1. Ir(CH2CHCH2)3 on CH2CHCH2-precovered Ir(111) (3.1 CH2CHCH2/nm²), 1.61 nm² cell: rev-vdW-DF2 net atoms-in-molecules (AIM) charge of the adsorbate -0.16 e, ΔΦ_ads 0.11 eV, highest-frequency harmonic mode of the adsorbate 3109 cm⁻¹
2. O2 adsorbed on Ru(10-15) precovered with 1.8 (EtCp) per nm², 1.69 nm² cell: rev-vdW-DF2 (remark: an adsorbed state may be short-lived; it may split as it lands) net atoms-in-molecules (AIM) charge of the adsorbate -0.91 e, ΔΦ_ads 0.27 eV, highest-frequency harmonic mode of the adsorbate 861 cm⁻¹
3. Ni(EtCp)2 adsorbed on Al/Ni-terminated NiAl(110) precovered with 11.0 H per nm², 1.64 nm² cell: rev-vdW-DF2 net atoms-in-molecules (AIM) charge of the adsorbate 0.14 e, ΔΦ_ads -0.81 eV, highest-frequency harmonic mode of the adsorbate 3152 cm⁻¹
4. Al(acac)(CH3) adsorbed on Al/Ru-terminated RuAl(110), acac: acetylacetonate: rev-vdW-DF2 net atoms-in-molecules (AIM) charge of the adsorbate -0.54 e, change in work function due to adsorption of one adsorbate per 1.01 nm² -0.74 eV, highest-frequency harmonic mode of the adsorbate 3047 cm⁻¹
5. O2 on Rh(211) in the presence of preadsorbed Cp (1.7 × 10¹⁴ cm⁻²), 1.78 nm² cell: rev-vdW-DF2 (remark: it may split as it lands; the search may have missed a lower arrangement of the layer) net atoms-in-molecules (AIM) charge of the adsorbate -0.73 e, ΔΦ_ads 0.20 eV, highest-frequency harmonic mode of the adsorbate 729 cm⁻¹